Computed values

At the r2SCAN+D4 level, CuNbBr₃Cl₃ [R3] shows a formation energy of -1.08 eV/atom. According to DFT (PBEsol), CaPtSi [I41md] has a formation energy of -0.96 eV/atom. As measured, CuI (F-43m) has a formation enthalpy of -68.2 kJ/mol, or -0.353 eV/atom (298 K). At the optB86b-vdW level, CuI [P63/mmc] shows a formation energy of -0.03 eV/atom. At the r2SCAN meta-GGA level, YPaAl₂C₃ [P2/m] shows a formation energy of -0.47 eV/atom. At the r2SCAN+rVV10 level, ordered Cd₀.₅Zn₀.₅Se [P-4m2] shows a formation energy of -0.76 eV/atom. At the r2SCAN meta-GGA level, SrNi₉P₅ [P6₃/mmc] shows a formation energy of -0.70 eV/atom. According to r2SCAN meta-GGA, ThCoSi₂ [Cmcm] has a formation energy of -0.77 eV/atom. At the r2SCAN meta-GGA level, SrRhTl₃ [Pm-3m] shows a formation energy of -0.16 eV/atom. According to r2SCAN+rVV10, La₃ZrSb₅ [P6₃/mcm] has a formation energy of -1.25 eV/atom. According to r2SCAN meta-GGA, LiRhSe₂ [R-3m] has a formation energy of -0.81 eV/atom. According to r2SCAN meta-GGA, BeSbAs [Pna2₁] has a formation energy of -0.06 eV/atom. According to r2SCAN meta-GGA, FeIr₃ [P4/mmm] has a formation energy of -0.06 eV/atom. At the DFT (PBEsol) level, Zr6PdPb2 [P-62m] shows a formation energy of -0.35 eV/atom. According to r2SCAN meta-GGA, CsCO₂N₄ [P-1] has a formation energy of -0.18 eV/atom. At the r2SCAN+rVV10 level, CaAg₂Te₂ [P-3m1] shows a formation energy of -0.80 eV/atom. At the r2SCAN meta-GGA level, AcBiO₂Se [Cm] shows a formation energy of -2.20 eV/atom. According to r2SCAN meta-GGA, ThBeAlH [P3m1] has a formation energy of -0.39 eV/atom. According to r2SCAN+rVV10, HgTiO3 [R-3c] has a formation energy of -2.16 eV/atom. At the r2SCAN meta-GGA level, BaPdPtO4 [Pnma] shows a formation energy of -1.37 eV/atom. When ZnAs2 (P21/c) is measured, the formation enthalpy is -7.6 kcal/mol, or -0.11 eV/atom (298 K). According to r2SCAN+D4, zinc diarsenide [Pna2₁] has a formation energy of -0.21 eV/atom. According to rev-vdW-DF2, Hg₃ZrF₆ [R-3] has a formation energy of -2.38 eV/atom. At the vdW-DF3-opt2 level, AgCd2NbF6 [R-3] (no spin) shows a formation energy of -2.24 eV/atom. At the r2SCAN meta-GGA level, CaZn₂N₂ [P-3m1] shows a formation energy of -0.53 eV/atom. According to rev-vdW-DF2, Hg₃SiF₆ [P2/m] has a formation energy of -2.11 eV/atom. At the DFT (PBEsol) level, Mo₂NH [I4₁/amd] shows a formation energy of -0.33 eV/atom. At the r2SCAN meta-GGA level, LaRu₂AlGe [I4mm] shows a formation energy of -0.65 eV/atom. In the lab, KOH(H2O) (phase not stated) shows a formation enthalpy of -179.6 kcal/mol, or -1.298 eV/atom (298 K). At the r2SCAN+rVV10 level, KOH·H₂O [Cm] shows a formation energy of -1.33 eV/atom. According to DFT (PBEsol), ZrGaAl₂ [I4/mmm] has a formation energy of -0.52 eV/atom. At the r2SCAN meta-GGA level, YZr2H3 [P4/nmm] shows a formation energy of -0.48 eV/atom. According to r2SCAN meta-GGA, Zr₅In₂C₃ [R-3m] has a formation energy of -0.88 eV/atom. According to r2SCAN+rVV10, NaInTe₂ [R-3m] has a formation energy of -0.70 eV/atom. According to r2SCAN+rVV10, thorium ditelluride [P-62m] has a formation energy of -1.43 eV/atom.